Calculated properties

## NbN (P-6m2), dissolved Mo, rich limits set by the pure elements or spontaneous vacancies, ignoring other compounds
r2SCAN meta-GGA results
remark: this method missed its lab check
equilibrium activation energy for diffusion by the Nb vacancy mechanism, relative to its most stable site (Nb-rich limit): 6.86 eV
equilibrium Ea for Nb-vacancy-assisted diffusion from the ground-state site, N-rich: 4.20 eV

## Nb4N3 (#139), Co impurity, chemical potentials bounded by the elemental phases or spontaneous vacancy formation, competing compounds not considered
r2SCAN meta-GGA results
remark: this method missed its lab check; this route is in doubt
equilibrium activation energy for diffusion by the Nb vacancy mechanism, relative to its most stable site (Nb-rich limit): 4.95 eV
equilibrium Ea for Nb-vacancy-assisted diffusion from the ground-state site, N-rich: 3.32 eV